{"compound": "Pb2ZrNbO6", "space_group": "P4mm, No. 99", "system": "(001) biaxial strain, ε = -1.2%", "method": "GGA-PBE", "average DOS within approximately ±0.2 eV of the Fermi level [states/eV per atom]": 0.274}
{"compound": "ZrWTe8", "space_group": "P422, No. 89", "system": "(110) biaxial strain, ε = +2%", "method": "GGA-PBEsol", "average DOS within approximately ±0.2 eV of the Fermi level [states/eV per atom]": 0.292, "E(ε) − E(0) [meV atom⁻¹]": 5.923, "mean in-plane normal stress in the tension-positive convention [GPa]": 1.620}
{"compound": "MgTiPBr", "space_group": "Pmm2, No. 25", "method": "GGA-PBEsol", "average DOS within approximately ±0.2 eV of the Fermi level [states/eV per atom]": 0.780, "avg. Fermi velocity vF [10⁵ m/s]": 1.410, "degree of spin polarisation around EF [%]": 73.84, "largest atomic spin magnetic moment [μB]": 1.340}
{"compound": "CaCdO2", "space_group": "P4/mmm, No. 123", "method": "GGA-PBE", "remark": "doubtful: the k-mesh, or the interpolation on it, may be too coarse", "average DOS within approximately ±0.2 eV of the Fermi level [states/eV per atom]": 0.090}